{"compound": "bare Cu(111) slab", "system": "surface Cu atom (bonded to 9 Cu, and to Cl of the adsorbate; level with the adsorbate-free surface's top heavy atom; one of 6 alike) beside reacted SOCl2 (split into OS (on Cu) and 2 × Cl (on Cu)), adsorbed at a surface density of 1.14 × 10¹⁴ per cm²", "method": "PBEsol ΔSCF on r2SCAN+rVV10 geometries", "remark": "other products may be lower", "core-level Cu 2p3/2 binding energy (from the Fermi level, calibrated to one measured line) [eV]": 932.63, "core-level Cu 2p3/2 binding-energy shift (relative to the substrate's own line) [eV]": -0.18}